{"formula": "Cd1 O6 Zn5", "sg": "Cm", "case": "biaxially strained by -1.2% in the (100) plane", "xc": "DFT (LDA)", "computed smallest direct gap [eV]": 0.329}
{"formula": "hexagonal Y2O2S", "sg": "P-3m1", "xc": "B3LYP", "computed smallest direct gap [eV]": 4.979}
{"formula": "Br3 Cl3 Cs3 K1 Rb2", "sg": "Cmm2", "case": "+3.6% (010) biaxial strain, out-of-plane dimension fixed", "xc": "PBE+D3", "computed smallest direct gap [eV]": 4.031}
{"formula": "Ca1 Cl2 Cs2 H2", "sg": "P4/mmm", "case": "at the lattice parameters of Rb2CaH2Cl2", "xc": "r2SCAN+D3(BJ)", "computed smallest direct gap [eV]": 4.399}
{"formula": "I1 P1 Pb1 Sr1", "case": "isolated sheet", "xc": "PBE0@PBE", "computed smallest direct gap [eV]": 2.390}
{"formula": "matlockite-type BaFCl", "sg": "P4/nmm", "case": "3 GPa", "xc": "DFT-PBE", "computed smallest direct gap [eV]": 5.359}
{"formula": "ordered InP0.5As0.5", "sg": "P-4m2", "case": "+3% uniaxial deformation along [100]", "xc": "PBE+D3(BJ)", "remark": "doubtful: the gap is so narrow that the bands may be crossed or inverted", "computed smallest direct gap [eV]": 0.056}
{"formula": "Nb2 Pd3 Se8", "sg": "Pbam", "case": "biaxially strained by -1% in the (001) plane", "xc": "rev-vdW-DF2", "computed smallest direct gap [eV]": 0.664}
{"formula": "ordered Ge0.5Si2.5N4", "sg": "Pm", "case": "biaxially strained by -2.25% in the (100) plane", "xc": "HSE06@PBE", "computed smallest direct gap [eV]": 6.134}
{"formula": "Ca2 O6 Pb1 Zr1", "sg": "Fm-3m", "xc": "DFT-PBE", "computed smallest direct gap [eV]": 2.694}
{"formula": "As1 Cs1 F6", "sg": "R-3", "xc": "HSE06@PBE", "computed smallest direct gap [eV]": 8.334}
{"formula": "B1 Ga1 N2", "sg": "P-62m", "case": "2 GPa", "xc": "vdW-DF", "computed smallest direct gap [eV]": 2.183}